Computed values

vdW-DF-cx run on La₈IrRuZn₆ (Cmmm, #65), at 3 GPa finished: near-Fermi-level density of states (DOS, window half-width ≈ 0.4 eV) = 0.763 states/eV per atom
PBEsol+SOC run on Pb₂CoVO₆ (Fm3̄m, #225), on the lattice of Pb2CoNbO6 (remark: doubtful: the cells may be in different spin or electronic states, so their differences needn't come from the stated change) finished: magnetization M = 0.35 Bohr magnetons per atom
HSE06 run on CaCuO₂ (P2₁/m, #11) finished: volume per atom = 12.6 Å^3/atom
LDA run on Pb₂MgSn₂S₅ (R3̄m, #166) finished: volume per atom = 23.1 Å^3/atom
r²SCAN run on Pb₂HgSnTe₄ (P2/m, #10) finished: volume per atom = 32.5 Å^3/atom
PBEsol run on Pd₂NiSb₄ (R3̄m, #166) finished: formation energy from the elements = -0.27 eV atom⁻¹
DD-PBE0 run on KSc₂NbO₆ (R3, #146) finished: onset of the high-absorption region (α ≥ 10/μm) = 5.760 eV, power reflection coefficient at 589 nm = 11.21 %, refractive index at 589 nm = 2.007, optical constant k at λ = 589 nm = 0.000, refractive index at 193 nm = 2.590, optical constant k at λ = 193 nm = 0.476
PET-OMat-S (machine-learned potential) run on WCu₄ (I4/m, #87) (remark: without LO-TO splitting) finished: top zone-centre optical mode = 235 cm^-1
r²SCAN run on ZrBi₂ (Pnma, #62) finished: near-Fermi-level density of states (DOS, window half-width ≈ 0.4 eV) = 0.325 states/eV per atom
LDA+U run on MgNiGaO₄ (Imma, #74) finished: near-Fermi-level density of states (DOS, window half-width ≈ 0.4 eV) = 0.114 states/eV per atom, spin polarization around the Fermi energy = 99.48 %, maximum atom-resolved spin moment = 1.194 Bohr magnetons
SCAN+rVV10 run on ordered Ga₀.₂Al₀.₈P₀.₄As₀.₆ (R3m, #160) finished: calculated minimum vertical band gap = 1.847 eV
HSE06 run on Ca₂BiSbO₆ (R3̄, #148) finished: calculated band gap Eg = 3.71 eV